Simulation summary

| formula | space group | functional | result |
|---|---|---|---|
| tetragonal FeHgAsO | P4/nmm, no. 129 | DFT (r2SCAN) | states at Fermi level with spin-orbit coupling 0.12 per eV per atom |
| orthorhombic ScTiAu₆ | Pmm2, no. 25 | DFT (r2SCAN) | states at Fermi level with spin-orbit coupling 0.35 per eV per atom |
| CrRu2Ir | P4/mmm | DFT (r2SCAN) | states at Fermi level with spin-orbit coupling 1.20 per eV per atom; cohesive energy with spin-orbit coupling 5.56 eV/atom |
| orthorhombic Ca₄AuSn₃ | Pmm2, no. 25 | DFT (r2SCAN) | states at Fermi level with spin-orbit coupling 0.53 per eV per atom |
| monoclinic La₆Ir₂PtAu₃ | C2/m, no. 12 | DFT (r2SCAN) | states at Fermi level with spin-orbit coupling 0.58 per eV per atom |
| hexagonal Sr₂Pt | P6̄2m, no. 189 | DFT (r2SCAN) | states at Fermi level with spin-orbit coupling 0.19 per eV per atom |
| tetragonal Ni₁₂Sn₃Bi | P4/mmm, no. 123 | DFT (r2SCAN) | states at Fermi level with spin-orbit coupling 0.28 per eV per atom |
| Hf2CrPd | P4/mmm | DFT (r2SCAN) | states at Fermi level with spin-orbit coupling 0.67 per eV per atom |
| Ga2Al2Sn | P4/mbm | DFT (r2SCAN) | states at Fermi level with spin-orbit coupling 0.40 per eV per atom |
| cubic Ti₃AuN | Pm3̄m, no. 221 | DFT (r2SCAN) | states at Fermi level with spin-orbit coupling 0.81 per eV per atom |
| Sr3TaP4 | Pnma | r2SCAN+rVV10 | states at Fermi level with spin-orbit coupling 0.08 per eV per atom |
| cubic Mg₂PdAu | Fm3̄m, no. 225 | DFT (r2SCAN) | states at Fermi level with spin-orbit coupling 0.30 per eV per atom |